Relaxed structures from a DFT study of Ru at the Σ9 (221)[1-10] symmetric tilt grain boundary in fcc Ir

They can include metastable forms and reference structures, such as a clean host or a free molecule. Learned potentials proposed many of the starting structures, and made any amorphous part.

A periodic cell (Ir151Ru), relaxed in r2SCAN with the first 24 atoms held:
152
Lattice="5.4376 8.1564 0 -5.4376 8.1564 0 0 0 24.9579" pbc="T T T"
Ir -3.399 6.175 0.545
Ir -0.68 6.175 0.545
Ir 2.039 6.175 0.545
Ir -0.68 14.331 0.545
Ir -4.758 8.354 1.165
Ir -2.039 8.355 1.165
Ir 0.68 8.355 1.165
Ir 3.399 8.355 1.165
Ir -0.68 2.534 1.722
Ir -3.399 10.689 1.722
Ir -0.68 10.69 1.722
Ir 2.039 10.69 1.722
Ir -2.039 6.612 23.236
Ir 0.68 6.612 23.236
Ir 3.399 6.612 23.236
Ir 0.68 14.768 23.236
Ir -0.68 4.277 23.792
Ir 2.039 4.277 23.792
Ir -0.68 12.433 23.792
Ir 2.039 12.433 23.792
Ir 0.68 2.096 24.413
Ir -2.039 10.253 24.413
Ir 0.68 10.253 24.413
Ir 3.399 10.253 24.413
Ir -2.039 4.756 2.404
Ir 0.68 4.755 2.402
Ir -2.04 12.912 2.405
Ir 0.679 12.912 2.402
Ir -3.398 7.021 3.056
Ir -0.679 7.021 3.055
Ir 2.04 7.021 3.056
Ir -0.68 15.178 3.056
Ir 0.68 1.141 3.679
Ir -2.039 9.297 3.674
Ir 0.679 9.297 3.679
Ir 3.399 9.297 3.678
Ir -0.68 3.396 4.307
Ir 2.039 3.396 4.308
Ir -0.681 11.552 4.308
Ir 2.038 11.552 4.307
Ir -2.04 5.665 4.976
Ir 0.677 5.666 4.971
Ir 3.397 5.662 4.977
Ir 0.68 13.822 4.971
Ir -3.397 7.949 5.604
Ir -0.68 7.949 5.605
Ir 2.039 7.947 5.604
Ir 4.759 7.947 5.604
Ir 0.682 2.038 6.241
Ir -2.039 10.198 6.247
Ir 0.678 10.194 6.241
Ir 3.399 10.194 6.241
Ir -0.678 4.283 6.877
Ir 2.045 4.276 6.884
Ir -0.686 12.433 6.884
Ir 2.037 12.439 6.877
Ir -2.038 6.569 7.505
Ir 0.683 6.562 7.503
Ir 3.399 6.566 7.505
Ir 0.678 14.719 7.503
Ir -3.391 8.847 8.175
Ir -0.687 8.848 8.175
Ir 2.037 8.837 8.173
Ir 4.76 8.837 8.173
Ir 0.691 2.934 8.801
Ru -2.039 11.091 8.811
Ir 0.668 11.091 8.801
Ir 3.398 11.091 8.803
Ir -3.401 5.211 9.422
Ir -0.678 5.21 9.421
Ir 2.045 5.202 9.42
Ir -0.686 13.358 9.42
Ir -4.756 7.479 10.074
Ir -2.039 7.476 10.072
Ir 0.678 7.479 10.073
Ir 3.399 7.474 10.072
Ir -3.395 9.7 10.748
Ir -0.683 9.699 10.748
Ir -0.68 1.54 10.757
Ir 2.04 9.697 10.757
Ir -2.039 3.879 11.311
Ir 0.681 3.879 11.311
Ir -2.039 12.029 11.303
Ir 0.677 12.036 11.312
Ir -3.4 6.058 11.931
Ir -0.679 6.058 11.931
Ir 2.04 6.058 11.931
Ir -0.682 14.214 11.931
Ir 0.682 1.984 13.022
Ir -2.038 10.136 13.021
Ir 0.68 10.14 13.022
Ir 3.399 10.14 13.023
Ir -3.399 7.959 13.641
Ir -0.68 7.959 13.641
Ir 2.039 7.961 13.639
Ir 4.758 7.961 13.639
Ir -2.041 5.622 14.198
Ir 0.678 5.622 14.198
Ir 3.396 5.624 14.2
Ir 0.677 13.778 14.198
Ir -0.681 3.399 14.881
Ir 2.038 3.399 14.88
Ir -0.682 11.556 14.88
Ir 2.038 11.556 14.882
Ir 0.679 1.134 15.533
Ir -2.04 9.29 15.534
Ir 0.678 9.29 15.533
Ir 3.398 9.291 15.533
Ir -3.399 7.015 16.155
Ir -0.68 7.015 16.155
Ir 2.039 7.016 16.155
Ir -0.68 15.173 16.154
Ir -2.039 4.76 16.782
Ir 0.68 4.76 16.782
Ir -2.039 12.917 16.782
Ir 0.679 12.916 16.782
Ir -0.68 2.492 17.453
Ir -3.399 10.649 17.453
Ir -0.68 10.649 17.453
Ir 2.039 10.648 17.453
Ir -4.759 8.363 18.08
Ir -2.04 8.363 18.08
Ir 0.679 8.363 18.08
Ir 3.398 8.363 18.08
Ir -3.399 6.117 18.717
Ir -0.68 6.117 18.717
Ir 2.039 6.118 18.717
Ir -0.68 14.274 18.717
Ir -2.039 3.872 19.354
Ir 0.68 3.872 19.354
Ir -2.039 12.028 19.354
Ir 0.68 12.028 19.354
Ir -0.68 1.586 19.981
Ir -3.399 9.743 19.981
Ir -0.68 9.743 19.981
Ir 2.039 9.743 19.981
Ir -4.759 7.475 20.652
Ir -2.04 7.475 20.652
Ir 0.679 7.475 20.652
Ir 3.398 7.475 20.652
Ir -3.399 5.219 21.279
Ir -0.68 5.219 21.279
Ir 2.038 5.219 21.279
Ir -0.68 13.376 21.279
Ir 0.68 2.944 21.901
Ir -2.039 11.101 21.901
Ir 0.68 11.101 21.901
Ir 3.399 11.101 21.901
Ir -3.398 8.836 22.553
Ir -0.679 8.836 22.553
Ir 2.04 8.836 22.554
Ir 4.759 8.836 22.554

A periodic cell (Ir151Ru), relaxed in r2SCAN with the first 24 atoms held:
152
Lattice="5.4376 8.1564 0 -5.4376 8.1564 0 0 0 24.9579" pbc="T T T"
Ir -3.399 6.175 0.545
Ir -0.68 6.175 0.545
Ir 2.039 6.175 0.545
Ir -0.68 14.331 0.545
Ir -4.758 8.354 1.165
Ir -2.039 8.355 1.165
Ir 0.68 8.355 1.165
Ir 3.399 8.355 1.165
Ir -0.68 2.534 1.722
Ir -3.399 10.689 1.722
Ir -0.68 10.69 1.722
Ir 2.039 10.69 1.722
Ir -2.039 6.612 23.236
Ir 0.68 6.612 23.236
Ir 3.399 6.612 23.236
Ir 0.68 14.768 23.236
Ir -0.68 4.277 23.792
Ir 2.039 4.277 23.792
Ir -0.68 12.433 23.792
Ir 2.039 12.433 23.792
Ir 0.68 2.096 24.413
Ir -2.039 10.253 24.413
Ir 0.68 10.253 24.413
Ir 3.399 10.253 24.413
Ir -2.04 4.756 2.404
Ir 0.68 4.756 2.404
Ir -2.04 12.913 2.404
Ir 0.679 12.913 2.404
Ir -3.399 7.021 3.056
Ir -0.679 7.022 3.056
Ir 2.04 7.021 3.056
Ir -0.68 15.178 3.057
Ir 0.679 1.14 3.678
Ir -2.04 9.297 3.679
Ir 0.68 9.297 3.679
Ir 3.399 9.297 3.678
Ir -0.68 3.396 4.306
Ir 2.039 3.396 4.306
Ir -0.68 11.552 4.304
Ir 2.038 11.552 4.307
Ir -2.041 5.665 4.975
Ir 0.679 5.665 4.975
Ir 3.398 5.665 4.977
Ir 0.678 13.821 4.977
Ir -0.679 7.949 5.604
Ir 4.758 7.947 5.606
Ir -3.396 7.951 5.6
Ir 2.038 7.951 5.601
Ir 0.68 2.037 6.241
Ir -2.038 10.196 6.242
Ir 0.679 10.196 6.242
Ir 3.398 10.194 6.241
Ir -0.68 4.283 6.877
Ir 2.04 4.284 6.878
Ir -0.68 12.447 6.888
Ir 2.037 12.441 6.878
Ir -2.04 6.568 7.504
Ir 0.682 6.568 7.504
Ir 3.405 6.561 7.513
Ir 0.674 14.718 7.513
Ir -3.401 8.831 8.174
Ir -0.679 8.838 8.174
Ir 2.042 8.831 8.173
Ir 4.758 8.835 8.175
Ir 0.681 2.934 8.802
Ir -2.034 11.101 8.804
Ir 0.674 11.101 8.804
Ir 3.397 11.091 8.802
Ir -3.412 5.211 9.422
Ir -0.68 5.21 9.421
Ir 2.051 5.21 9.422
Ru -0.68 13.358 9.434
Ir -4.764 7.465 10.069
Ir -2.04 7.476 10.073
Ir 0.68 7.475 10.072
Ir 3.405 7.465 10.069
Ir -0.68 1.538 10.758
Ir -3.397 9.702 10.756
Ir -0.679 9.7 10.755
Ir 2.038 9.702 10.755
Ir -2.039 3.88 11.311
Ir 0.679 3.88 11.311
Ir -2.039 12.039 11.307
Ir 0.679 12.04 11.307
Ir -3.401 6.057 11.931
Ir -0.68 6.057 11.93
Ir 2.041 6.057 11.931
Ir -0.68 14.207 11.93
Ir 0.682 1.983 13.022
Ir -2.035 10.136 13.022
Ir 0.677 10.137 13.022
Ir 3.398 10.139 13.022
Ir -3.398 7.959 13.64
Ir -0.68 7.955 13.643
Ir 2.039 7.959 13.64
Ir 4.758 7.961 13.636
Ir -2.041 5.622 14.198
Ir 0.677 5.622 14.198
Ir 3.396 5.622 14.198
Ir 0.678 13.778 14.198
Ir -0.681 3.398 14.881
Ir 2.039 3.398 14.88
Ir -0.681 11.555 14.881
Ir 2.037 11.554 14.88
Ir 0.679 1.133 15.533
Ir -2.04 9.289 15.533
Ir 0.679 9.289 15.533
Ir 3.398 9.29 15.533
Ir -3.399 7.015 16.155
Ir -0.68 7.014 16.155
Ir 2.039 7.015 16.154
Ir -0.68 15.172 16.153
Ir -2.039 4.759 16.782
Ir 0.68 4.759 16.782
Ir -2.039 12.916 16.781
Ir 0.679 12.916 16.781
Ir -0.68 2.491 17.453
Ir -3.399 10.648 17.453
Ir -0.68 10.648 17.453
Ir 2.039 10.648 17.453
Ir -4.759 8.362 18.079
Ir -2.04 8.362 18.08
Ir 0.679 8.362 18.08
Ir 3.398 8.362 18.079
Ir -3.399 6.117 18.717
Ir -0.68 6.117 18.717
Ir 2.039 6.117 18.717
Ir -0.68 14.274 18.717
Ir -2.039 3.871 19.354
Ir 0.68 3.871 19.354
Ir -2.039 12.028 19.354
Ir 0.68 12.028 19.354
Ir -0.68 1.586 19.981
Ir -3.399 9.742 19.981
Ir -0.68 9.742 19.981
Ir 2.039 9.742 19.981
Ir -4.758 7.475 20.652
Ir -2.039 7.475 20.652
Ir 0.679 7.475 20.652
Ir 3.398 7.475 20.652
Ir -3.399 5.219 21.279
Ir -0.68 5.219 21.279
Ir 2.039 5.219 21.278
Ir -0.68 13.375 21.278
Ir 0.68 2.944 21.901
Ir -2.039 11.101 21.901
Ir 0.68 11.1 21.901
Ir 3.399 11.101 21.901
Ir -3.398 8.836 22.553
Ir -0.679 8.836 22.554
Ir 2.04 8.836 22.553
Ir 4.759 8.836 22.553

A periodic cell (Ir151Ru), relaxed in r2SCAN with the first 24 atoms held:
152
Lattice="5.4376 8.1564 0 -5.4376 8.1564 0 0 0 24.9579" pbc="T T T"
Ir -3.399 6.175 0.545
Ir -0.68 6.175 0.545
Ir 2.039 6.175 0.545
Ir -0.68 14.331 0.545
Ir -4.758 8.354 1.165
Ir -2.039 8.355 1.165
Ir 0.68 8.355 1.165
Ir 3.399 8.355 1.165
Ir -0.68 2.534 1.722
Ir -3.399 10.689 1.722
Ir -0.68 10.69 1.722
Ir 2.039 10.69 1.722
Ir -2.039 6.612 23.236
Ir 0.68 6.612 23.236
Ir 3.399 6.612 23.236
Ir 0.68 14.768 23.236
Ir -0.68 4.277 23.792
Ir 2.039 4.277 23.792
Ir -0.68 12.433 23.792
Ir 2.039 12.433 23.792
Ir 0.68 2.096 24.413
Ir -2.039 10.253 24.413
Ir 0.68 10.253 24.413
Ir 3.399 10.253 24.413
Ir -2.04 4.755 2.404
Ir 0.68 4.755 2.403
Ir -2.04 12.912 2.404
Ir 0.679 12.912 2.403
Ir -3.399 7.02 3.056
Ir -0.679 7.02 3.056
Ir 2.04 7.021 3.056
Ir -0.68 15.177 3.056
Ir 0.68 1.14 3.678
Ir -2.039 9.295 3.68
Ir 0.68 9.296 3.678
Ir 3.399 9.297 3.678
Ir -0.68 3.395 4.306
Ir 2.039 3.395 4.307
Ir -0.68 11.552 4.307
Ir 2.038 11.552 4.306
Ir -2.04 5.663 4.975
Ir 0.679 5.662 4.976
Ir 3.397 5.662 4.978
Ir 0.678 13.819 4.976
Ir -3.398 7.948 5.604
Ir -0.679 7.948 5.604
Ir 2.04 7.947 5.604
Ir 4.758 7.947 5.604
Ir 0.681 2.038 6.241
Ir -2.039 10.194 6.237
Ir 0.679 10.194 6.241
Ir 3.398 10.194 6.24
Ir -0.68 4.282 6.877
Ir 2.04 4.282 6.882
Ir -0.681 12.438 6.883
Ir 2.038 12.439 6.877
Ir -2.038 6.569 7.504
Ir 0.68 6.568 7.503
Ir 3.4 6.565 7.507
Ir 0.681 14.725 7.503
Ir -3.396 8.84 8.175
Ir -0.681 8.839 8.175
Ir 2.039 8.835 8.175
Ir 4.759 8.835 8.175
Ir 0.68 2.933 8.805
Ir -2.039 11.095 8.835
Ir 0.679 11.09 8.806
Ir 3.398 11.089 8.804
Ir -3.4 5.21 9.422
Ir -0.68 5.21 9.421
Ir 2.046 5.199 9.438
Ir -0.687 13.356 9.439
Ir -4.758 7.471 10.07
Ir -2.039 7.476 10.074
Ir 0.68 7.471 10.07
Ir 3.399 7.474 10.076
Ir -0.68 1.537 10.761
Ir -3.399 9.7 10.757
Ir -0.678 9.7 10.757
Ir 2.04 9.694 10.761
Ir -2.04 3.878 11.315
Ir 0.68 3.878 11.312
Ir 0.678 12.035 11.312
Ru -2.039 12.065 11.337
Ir -3.398 6.058 11.931
Ir -0.681 6.058 11.931
Ir 2.034 6.059 11.931
Ir -0.675 14.215 11.931
Ir 0.684 1.985 13.022
Ir -2.038 10.146 13.011
Ir 0.677 10.141 13.022
Ir 3.399 10.141 13.025
Ir -3.399 7.96 13.64
Ir -0.68 7.96 13.64
Ir 2.04 7.963 13.64
Ir 4.756 7.963 13.64
Ir -2.042 5.623 14.198
Ir 0.676 5.625 14.198
Ir 3.396 5.614 14.18
Ir 0.679 13.782 14.198
Ir -0.681 3.4 14.882
Ir 2.039 3.401 14.877
Ir -0.682 11.557 14.878
Ir 2.038 11.556 14.882
Ir 0.679 1.135 15.532
Ir -2.04 9.291 15.528
Ir 0.679 9.291 15.532
Ir 3.398 9.293 15.537
Ir -3.399 7.017 16.154
Ir -0.68 7.017 16.154
Ir 2.04 7.016 16.153
Ir -0.681 15.172 16.152
Ir -2.039 4.761 16.782
Ir 0.68 4.761 16.781
Ir -2.039 12.918 16.78
Ir 0.679 12.918 16.781
Ir -0.68 2.492 17.453
Ir -3.399 10.65 17.45
Ir -0.68 10.65 17.45
Ir 2.038 10.649 17.453
Ir -4.758 8.363 18.079
Ir -2.04 8.364 18.078
Ir 0.679 8.363 18.079
Ir 3.398 8.363 18.08
Ir -3.399 6.118 18.716
Ir -0.68 6.118 18.716
Ir 2.039 6.118 18.716
Ir -0.68 14.275 18.716
Ir -2.039 3.872 19.354
Ir 0.68 3.872 19.354
Ir -2.039 12.029 19.352
Ir 0.68 12.029 19.353
Ir -0.68 1.587 19.981
Ir -3.399 9.743 19.979
Ir -0.68 9.743 19.979
Ir 2.039 9.743 19.981
Ir -4.758 7.476 20.652
Ir -2.04 7.476 20.651
Ir 0.679 7.476 20.652
Ir 3.398 7.475 20.652
Ir -3.399 5.219 21.278
Ir -0.68 5.219 21.278
Ir 2.039 5.22 21.278
Ir -0.68 13.376 21.278
Ir 0.68 2.944 21.901
Ir -2.039 11.101 21.899
Ir 0.68 11.101 21.901
Ir 3.399 11.101 21.901
Ir -3.398 8.836 22.553
Ir -0.679 8.836 22.553
Ir 2.04 8.836 22.554
Ir 4.759 8.836 22.554

A periodic cell (Ir151Ru), relaxed in r2SCAN with the first 24 atoms held:
152
Lattice="5.4376 8.1564 0 -5.4376 8.1564 0 0 0 24.9579" pbc="T T T"
Ir -3.399 6.175 0.545
Ir -0.68 6.175 0.545
Ir 2.039 6.175 0.545
Ir -0.68 14.331 0.545
Ir -4.758 8.354 1.165
Ir -2.039 8.355 1.165
Ir 0.68 8.355 1.165
Ir 3.399 8.355 1.165
Ir -0.68 2.534 1.722
Ir -3.399 10.689 1.722
Ir -0.68 10.69 1.722
Ir 2.039 10.69 1.722
Ir -2.039 6.612 23.236
Ir 0.68 6.612 23.236
Ir 3.399 6.612 23.236
Ir 0.68 14.768 23.236
Ir -0.68 4.277 23.792
Ir 2.039 4.277 23.792
Ir -0.68 12.433 23.792
Ir 2.039 12.433 23.792
Ir 0.68 2.096 24.413
Ir -2.039 10.253 24.413
Ir 0.68 10.253 24.413
Ir 3.399 10.253 24.413
Ir -2.04 4.755 2.404
Ir 0.68 4.755 2.404
Ir -2.04 12.912 2.404
Ir 0.679 12.912 2.404
Ir -3.399 7.021 3.056
Ir -0.679 7.019 3.057
Ir 2.04 7.021 3.056
Ir -0.68 15.178 3.056
Ir 0.68 1.14 3.678
Ir -2.039 9.297 3.679
Ir 0.68 9.297 3.679
Ir 3.398 9.297 3.678
Ir -0.68 3.395 4.306
Ir 2.04 3.394 4.307
Ir -0.68 11.551 4.308
Ir 2.038 11.551 4.307
Ir -2.04 5.664 4.975
Ir 0.679 5.664 4.975
Ir 3.398 5.663 4.977
Ir 0.678 13.819 4.977
Ir -3.398 7.948 5.605
Ir -0.679 7.947 5.6
Ir 2.039 7.948 5.605
Ir 4.758 7.948 5.604
Ir 0.68 2.038 6.242
Ir -2.039 10.194 6.243
Ir 0.68 10.194 6.243
Ir 3.398 10.194 6.241
Ir -0.68 4.283 6.878
Ir 2.038 4.284 6.875
Ir -0.68 12.437 6.881
Ir 2.04 12.44 6.875
Ir -2.037 6.568 7.506
Ir 0.68 6.568 7.506
Ir 3.398 6.567 7.506
Ir 0.682 14.723 7.506
Ir -3.396 8.836 8.177
Ir -0.679 8.841 8.184
Ir 2.038 8.836 8.177
Ir 4.758 8.836 8.175
Ir 0.682 2.934 8.803
Ir -2.031 11.079 8.822
Ir 0.671 11.079 8.823
Ir 3.396 11.09 8.803
Ir -3.402 5.204 9.422
Ir -0.68 5.21 9.423
Ir 2.042 5.204 9.422
Ir -0.68 13.365 9.424
Ir -4.757 7.475 10.075
Ir -2.036 7.481 10.076
Ir 0.677 7.481 10.075
Ir 3.398 7.475 10.076
Ir -0.679 1.54 10.758
Ir -3.393 9.695 10.76
Ru -0.679 9.687 10.763
Ir 2.035 9.695 10.76
Ir -2.04 3.88 11.313
Ir 0.68 3.88 11.313
Ir -2.036 12.034 11.313
Ir 0.676 12.034 11.313
Ir -3.398 6.06 11.932
Ir -0.68 6.06 11.931
Ir 2.038 6.06 11.932
Ir -0.68 14.215 11.933
Ir 0.682 1.983 13.023
Ir -2.035 10.137 13.016
Ir 0.678 10.137 13.016
Ir 3.398 10.14 13.023
Ir -3.398 7.962 13.639
Ir -0.68 7.969 13.626
Ir 2.038 7.962 13.639
Ir 4.758 7.961 13.64
Ir -2.041 5.624 14.197
Ir 0.677 5.624 14.197
Ir 3.396 5.623 14.198
Ir 0.677 13.779 14.198
Ir -0.681 3.401 14.881
Ir 2.036 3.403 14.883
Ir -0.681 11.557 14.879
Ir 2.039 11.559 14.883
Ir 0.679 1.135 15.533
Ir -2.039 9.292 15.53
Ir 0.678 9.292 15.53
Ir 3.397 9.292 15.533
Ir -3.398 7.017 16.154
Ir -0.68 7.016 16.152
Ir 2.038 7.017 16.153
Ir -0.68 15.173 16.154
Ir -2.04 4.761 16.782
Ir 0.68 4.761 16.782
Ir -2.039 12.917 16.782
Ir 0.679 12.917 16.782
Ir -0.68 2.492 17.453
Ir -3.398 10.648 17.452
Ir -0.68 10.649 17.452
Ir 2.038 10.648 17.452
Ir -4.758 8.363 18.079
Ir -2.039 8.363 18.078
Ir 0.679 8.363 18.078
Ir 3.398 8.363 18.079
Ir -3.399 6.118 18.717
Ir -0.68 6.117 18.716
Ir 2.038 6.118 18.717
Ir -0.68 14.275 18.717
Ir -2.04 3.872 19.354
Ir 0.68 3.872 19.354
Ir -2.039 12.029 19.354
Ir 0.679 12.029 19.354
Ir -0.68 1.587 19.98
Ir -3.399 9.743 19.981
Ir -0.68 9.743 19.98
Ir 2.039 9.743 19.981
Ir -4.758 7.475 20.652
Ir -2.04 7.476 20.652
Ir 0.679 7.476 20.652
Ir 3.398 7.475 20.652
Ir -3.399 5.219 21.278
Ir -0.68 5.22 21.277
Ir 2.038 5.219 21.278
Ir -0.68 13.376 21.278
Ir 0.68 2.944 21.901
Ir -2.039 11.101 21.901
Ir 0.68 11.101 21.901
Ir 3.399 11.101 21.901
Ir -3.398 8.836 22.554
Ir -0.679 8.836 22.553
Ir 2.04 8.836 22.554
Ir 4.759 8.836 22.553

A periodic cell (Ir151Ru), relaxed in r2SCAN with the first 24 atoms held:
152
Lattice="5.4376 8.1564 0 -5.4376 8.1564 0 0 0 24.9579" pbc="T T T"
Ir -3.399 6.175 0.545
Ir -0.68 6.175 0.545
Ir 2.039 6.175 0.545
Ir -0.68 14.331 0.545
Ir -4.758 8.354 1.165
Ir -2.039 8.355 1.165
Ir 0.68 8.355 1.165
Ir 3.399 8.355 1.165
Ir -0.68 2.534 1.722
Ir -3.399 10.689 1.722
Ir -0.68 10.69 1.722
Ir 2.039 10.69 1.722
Ir -2.039 6.612 23.236
Ir 0.68 6.612 23.236
Ir 3.399 6.612 23.236
Ir 0.68 14.768 23.236
Ir -0.68 4.277 23.792
Ir 2.039 4.277 23.792
Ir -0.68 12.433 23.792
Ir 2.039 12.433 23.792
Ir 0.68 2.096 24.413
Ir -2.039 10.253 24.413
Ir 0.68 10.253 24.413
Ir 3.399 10.253 24.413
Ir -2.04 4.756 2.404
Ir 0.68 4.756 2.404
Ir -2.04 12.913 2.405
Ir 0.679 12.913 2.405
Ir -3.398 7.021 3.056
Ir -0.679 7.021 3.056
Ir 2.039 7.022 3.056
Ir -0.679 15.178 3.057
Ir 0.68 1.141 3.678
Ir -2.039 9.297 3.679
Ir 0.68 9.297 3.679
Ir 3.399 9.297 3.678
Ir -0.68 3.396 4.306
Ir 2.038 3.396 4.306
Ir -0.68 11.552 4.308
Ir 2.039 11.553 4.306
Ir -2.04 5.665 4.976
Ir 0.679 5.665 4.976
Ir 3.397 5.665 4.977
Ir 0.679 13.821 4.977
Ir -3.399 7.949 5.604
Ir -0.679 7.949 5.605
Ir 2.04 7.949 5.604
Ir 4.758 7.949 5.605
Ir 0.68 2.039 6.241
Ir -2.039 10.195 6.242
Ir 0.68 10.196 6.242
Ir 3.398 10.195 6.241
Ir -0.68 4.283 6.878
Ir 2.039 4.284 6.879
Ir -0.68 12.44 6.876
Ir 2.038 12.441 6.879
Ir -2.039 6.569 7.507
Ir 0.681 6.569 7.507
Ir 3.4 6.569 7.508
Ir 0.68 14.725 7.508
Ir -3.397 8.842 8.172
Ir -0.679 8.84 8.175
Ir 2.038 8.841 8.172
Ir 4.758 8.837 8.176
Ir 0.68 2.935 8.806
Ir -2.038 11.095 8.81
Ir 0.678 11.094 8.81
Ir 3.397 11.091 8.806
Ir -3.4 5.212 9.427
Ir -0.68 5.212 9.425
Ir 2.04 5.212 9.427
Ir -0.68 13.375 9.439
Ir -4.762 7.474 10.084
Ir -2.039 7.479 10.075
Ir 0.68 7.479 10.075
Ir 3.403 7.474 10.084
Ir -0.679 1.536 10.764
Ir -3.402 9.694 10.759
Ir -0.679 9.702 10.757
Ir 2.043 9.694 10.76
Ir -2.04 3.88 11.316
Ir 0.68 3.88 11.316
Ir -2.031 12.056 11.33
Ir 0.671 12.057 11.331
Ir -3.4 6.061 11.931
Ir -0.68 6.061 11.932
Ir 2.04 6.061 11.931
Ru -0.681 14.212 11.932
Ir 0.681 1.982 13.025
Ir -2.038 10.139 13.021
Ir 0.681 10.139 13.021
Ir 3.4 10.138 13.025
Ir -3.401 7.959 13.637
Ir -0.68 7.96 13.641
Ir 2.041 7.959 13.637
Ir 4.758 7.953 13.625
Ir -2.042 5.62 14.196
Ir 0.678 5.62 14.196
Ir 3.397 5.615 14.182
Ir 0.677 13.771 14.181
Ir -0.681 3.398 14.882
Ir 2.038 3.398 14.881
Ir -0.681 11.554 14.881
Ir 2.038 11.554 14.882
Ir 0.678 1.132 15.535
Ir -2.04 9.288 15.531
Ir 0.679 9.288 15.531
Ir 3.398 9.288 15.535
Ir -0.68 15.168 16.145
Ir -3.4 7.014 16.152
Ir -0.68 7.014 16.153
Ir 2.04 7.014 16.152
Ir -2.04 4.759 16.782
Ir 0.68 4.76 16.782
Ir -2.038 12.916 16.78
Ir 0.678 12.916 16.78
Ir -0.68 2.491 17.453
Ir -3.399 10.647 17.452
Ir -0.68 10.647 17.451
Ir 2.039 10.647 17.451
Ir -4.759 8.36 18.078
Ir -2.04 8.361 18.078
Ir 0.679 8.361 18.078
Ir 3.399 8.36 18.078
Ir -3.399 6.116 18.716
Ir -0.68 6.117 18.716
Ir 2.039 6.116 18.716
Ir -0.68 14.273 18.715
Ir -2.039 3.871 19.354
Ir 0.679 3.871 19.354
Ir -2.04 12.027 19.353
Ir 0.68 12.026 19.353
Ir -0.68 1.585 19.98
Ir -3.399 9.741 19.98
Ir -0.68 9.741 19.979
Ir 2.039 9.741 19.98
Ir -4.759 7.474 20.652
Ir -2.04 7.474 20.652
Ir 0.68 7.474 20.652
Ir 3.398 7.474 20.652
Ir -3.4 5.219 21.278
Ir -0.68 5.219 21.278
Ir 2.039 5.218 21.278
Ir -0.68 13.375 21.278
Ir 0.68 2.944 21.901
Ir -2.039 11.1 21.9
Ir 0.68 11.1 21.899
Ir 3.399 11.1 21.901
Ir -3.398 8.835 22.553
Ir -0.679 8.836 22.553
Ir 2.04 8.836 22.553
Ir 4.759 8.835 22.553
